Relaxed structures from a DFT study of the aqueous cleavage of the Y-O bond of Y(OH)2(H2O)-OY(OH)2(H2O) (a cluster model of Y2O3) by H2O2 (keeping its O-O bond); 3 further explicit waters

They can include metastable forms and fragments. Learned potentials proposed many of the starting structures.

An intermediate (16 H, 12 O and 2 Y atoms, singlet), relaxed in B3LYP-D4 in a continuum of water:
30
pbc="F F F"
O 2.267 -0.651 -1.126
Y 1.958 -0.281 1.165
O 2.846 1.729 0.952
O 3.044 -1.002 2.872
O -0.122 0.511 1.183
Y -0.877 1.615 -0.699
O -2.97 0.843 0.19
O -1.924 3.286 -1.588
O 0.915 3.058 -0.09
O 0.445 0.68 -2.24
O -0.862 -0.037 -2.195
O -0.847 -2.291 -0.989
O -2.806 -1.752 0.813
O 0.873 -2.437 1.031
H 3.104 -0.37 -1.525
H 3.313 2.192 1.66
H 2.837 -1.731 3.471
H -0.798 -0.05 1.59
H -3.762 1.015 -0.341
H -2.372 4.099 -1.328
H 1.256 3.655 -0.772
H 1.73 2.59 0.328
H 1.504 -0.129 -1.633
H 1.441 -3.219 0.963
H -0.912 -2.995 -1.65
H -0.787 -1.399 -1.503
H -2.994 -0.127 0.426
H -3.606 -2.275 0.65
H 0.252 -2.472 0.249
H -2.149 -2.055 0.135

An intermediate (16 H, 12 O and 2 Y atoms, singlet), relaxed in B3LYP-D4 in a continuum of water:
30
pbc="F F F"
O 1.807 -1.023 -1.467
Y 1.531 -0.833 0.931
O 2.429 1.15 0.46
O 1.949 -1.139 3.023
O -0.433 0.241 1.194
Y -1.506 0.87 -0.764
O -3.49 -0.004 0.362
O -2.697 2.019 -2.193
O 0.501 2.188 -0.931
O -0.524 -0.463 -2.283
O -1.489 -1.268 -1.479
O 3.293 -2.504 0.657
O -2.178 2.719 0.776
O -0.052 -2.511 0.239
H 2.407 -0.366 -1.85
H -0.651 -2.059 -0.478
H 2.622 -1.625 3.516
H -1.048 -0.19 1.804
H -4.174 0.628 0.637
H -3.282 2.782 -2.111
H 0.836 2.34 -1.827
H 1.293 1.822 -0.391
H 0.86 -0.802 -1.846
H 0.32 -3.302 -0.179
H 3.368 -3.001 -0.173
H 3.484 -3.138 1.365
H -3.964 -0.716 -0.096
H -2.298 3.594 0.376
H 2.663 1.73 1.198
H -1.58 2.861 1.527

An intermediate (16 H, 12 O and 2 Y atoms, singlet), relaxed in B3LYP-D4 in a continuum of water:
30
pbc="F F F"
O 1.486 -1.111 -1.656
Y 1.71 -0.68 0.537
O 2.186 1.468 0.198
O 2.346 -0.967 2.601
O -0.466 -0.189 0.894
Y -1.767 0.869 -0.675
O -3.604 -0.558 0.064
O -3.051 2.294 -1.691
O -0.033 2.496 -0.532
O -0.55 0.094 -2.525
O -1.699 -0.773 -2.186
O 1.06 -3.068 0.686
O 3.978 -1.501 0.056
O -2.621 1.935 1.385
H 1.709 -1.918 -2.138
H -2.895 2.862 1.303
H 2.868 -1.621 3.081
H -0.939 -0.736 1.536
H -4.346 -0.134 0.525
H -3.468 3.153 -1.565
H 2.61 2.003 0.883
H 0.123 3.027 -1.326
H 0.289 -0.443 -2.202
H -2.01 1.915 2.139
H 0.417 -3.382 0.031
H 0.736 -3.391 1.541
H -4.008 -1.13 -0.608
H 4.368 -1.315 -0.813
H 0.889 2.126 -0.242
H 4.682 -1.328 0.7

An intermediate (16 H, 12 O and 2 Y atoms, singlet), relaxed in B3LYP-D4 in a continuum of water:
30
pbc="F F F"
O 1.804 -1.045 -1.425
Y 1.578 -0.823 0.849
O 2.439 1.208 0.452
O 2.066 -1.067 2.961
O -0.397 0.238 1.179
Y -1.501 0.941 -0.715
O -3.472 -0.019 0.343
O -2.632 2.041 -2.174
O 0.492 2.233 -0.876
O -0.451 -0.427 -2.306
O -1.431 -1.183 -1.501
O 3.261 -2.6 0.685
O -2.219 2.685 0.866
O -0.065 -2.536 0.289
H 2.446 -0.462 -1.853
H -0.622 -2.083 -0.427
H 2.77 -1.533 3.428
H -0.993 -0.224 1.787
H -4.165 0.588 0.648
H -3.226 2.72 -2.509
H 0.812 2.442 -1.766
H 1.304 1.865 -0.353
H 0.513 -0.715 -1.947
H 0.298 -3.335 -0.123
H 3.316 -3.123 -0.13
H 3.391 -3.227 1.413
H -3.935 -0.719 -0.145
H -2.384 3.569 0.501
H 2.646 1.765 1.215
H -1.64 2.826 1.632

An intermediate (16 H, 12 O and 2 Y atoms, singlet), relaxed in B3LYP-D4 in a continuum of water:
30
pbc="F F F"
O 1.673 -0.978 -1.361
Y 1.405 -1.068 1.083
O 2.277 0.983 0.731
O 1.843 -1.488 3.158
O -0.589 -0.004 1.431
Y -1.7 0.712 -0.403
O -3.807 0.415 0.096
O -2.176 2.107 -2.359
O 0.33 2.035 -0.58
O -0.851 -0.665 -1.981
O -1.631 -1.56 -1.103
O 3.413 -2.394 0.662
O -2.255 2.855 0.656
O 0.054 -2.746 0.353
H 2.144 -0.185 -1.657
H -0.915 -2.085 -0.532
H 2.506 -2.008 3.628
H -1.171 -0.479 2.042
H -2.455 1.647 -3.167
H -2.807 2.835 -2.244
H 0.642 2.233 -1.475
H 1.14 1.659 -0.067
H 0.717 -0.862 -1.676
H 0.459 -3.489 -0.116
H 4.116 -2.458 1.327
H 3.864 -2.322 -0.194
H -4.26 -0.408 -0.133
H -1.519 3.366 1.029
H 2.49 1.517 1.509
H -2.937 2.837 1.346

The products' complex (16 H, 12 O and 2 Y atoms, singlet), relaxed in B3LYP-D4 in a continuum of water:
30
pbc="F F F"
O -2.337 0.734 -2.206
Y -2.273 1.586 0.045
O -3.976 2.871 0.196
O -1.253 1.495 2.007
O -0.445 2.535 -0.775
Y 1.2 -1.158 -0.314
O 0.989 0.331 1.558
O 2.084 -2.74 -1.521
O 3.436 -0.117 -0.156
O -0.026 -0.387 -2.056
O 0.961 0.68 -1.802
O -0.705 -2.063 0.429
O -2.786 -0.669 0.426
O 2.219 -2.44 1.531
H -1.426 0.274 -2.257
H -4.06 3.829 0.112
H -1.694 1.126 2.784
H 0.404 1.453 -1.378
H 0.098 0.798 1.769
H 2.829 -3.307 -1.284
H 3.752 0.31 -0.968
H 4.163 -0.693 0.129
H -2.345 1.399 -2.911
H -3.408 -1.076 -0.195
H -0.68 -2.655 1.194
H 3.043 -2.919 1.349
H 1.68 1.001 1.662
H 0.101 3.038 -0.155
H 2.384 -1.945 2.349
H -1.93 -1.289 0.439

The reactants' complex (16 H, 12 O and 2 Y atoms, singlet), relaxed in B3LYP-D4 in a continuum of water:
30
pbc="F F F"
O 4.197 1.231 -0.657
Y 2.144 0.691 -0.422
O 0.866 2.077 0.714
O -2.978 -1.731 1.688
O 0.794 -1.002 -1.029
Y -0.999 -1.52 0.274
O -1.659 -3.31 -0.659
O 0.439 -2.205 1.842
O -2.204 -0.023 -1.129
O -1.062 3.002 -0.958
O -1.031 2.013 -2.035
O 1.395 1.624 -2.441
O -0.988 0.492 1.614
O 2.46 -0.723 1.436
H 5.019 0.915 -1.05
H 1.191 2.754 1.323
H -2.991 -1.287 2.551
H 0.608 -1.031 -1.979
H -2.264 -4.029 -0.869
H 0.7 -3.135 1.871
H -2.725 -0.397 -1.854
H -3.354 -2.612 1.84
H -0.348 2.687 -0.335
H -1.72 0.827 -1.514
H 0.354 1.822 -2.323
H 1.81 2.438 -2.762
H -1.821 0.986 1.606
H -0.274 1.154 1.328
H 2.78 -0.357 2.273
H 1.66 -1.351 1.658
